At the r²SCAN level, the Mössbauer hyperfine parameters of 151Eu in LiEuGdS₃ (space group C2/m) shows an isomer shift against EuF3 (Eu) of -11.4 mm/s, a quadrupole coupling (Eu) of 6.94 mm/s, a field gradient Vzz (Eu) of 5.52 ×10²¹ V/m² and a field gradient's asymmetry (Eu) of 0.43. According to r²SCAN, MoCrAs₂ (space group Imm2) has a states at the Fermi level per eV per atom of its element (Mo 4d) of 0.68, a states at the Fermi level per eV per atom of its element (Cr 3d) of 0.36, a states at the Fermi level per eV per atom of its element (As 4s) of 0.013 and a states at the Fermi level per eV per atom of its element (As 4p) of 0.094. According to r²SCAN, CsGaSiO4 (space group P63) has a calculated band gap of 4.87 eV. According to r²SCAN, CaMg5Ag6 (space group Immm) has a plasma frequency of 6.14 eV, a rms Fermi velocity of 9.56 ×10⁵ m/s, a resistivity times mean free path of 13.2 ×10⁻¹⁶ Ω m², a lowest plasma frequency of 5.63 eV, a highest plasma frequency of 6.39 eV and a resistivity times mean free path along best axis of 12.2 ×10⁻¹⁶ Ω m². At the r²SCAN level, Fe2Al (space group Cmcm) shows a magnetisation of 1.56 T and a spin polarisation at Fermi level of -29 %. According to r²SCAN+rVV10, CaYCuTe₃ (space group P2₁/m) has a field gradient Vzz (Ca) of -1.31 ×10²¹ V/m², a field gradient's asymmetry (Ca) of 0.52, a quadrupole coupling size (Ca) of 1.29 MHz, a highest NQR line (Ca) of 0.268 MHz, a field gradient Vzz (Y) of -0.76 ×10²¹ V/m² and a field gradient's asymmetry (Y) of 0.46. At the r²SCAN+rVV10 level, Cs₂CdTiS₄ (space group Fddd) shows a nearest neighbours (Ti–S) of 2.28 Å, a nearest neighbours (Cd–S) of 2.51 Å and a nearest neighbours (Cs–S) of 3.56 Å. According to r²SCAN+rVV10, C₄H₁₀CuN₁₂ (space group P2₁/c) has a bulk over shear modulus of 2.16, a longitudinal sound speed of 4.46 km/s, a transverse sound speed of 2.39 km/s, a mean sound speed of 2.66 km/s, a Debye temperature of 389 K and a minimum lattice thermal conductivity of 1.2 W/(m K).